Simulation summary

Formula, Space group, Method, N(E) within ~0.2 eV of E_F [states/eV per atom]
tetragonal Cd3SSeTe, No. 107, GGA-PBEsol, 0.162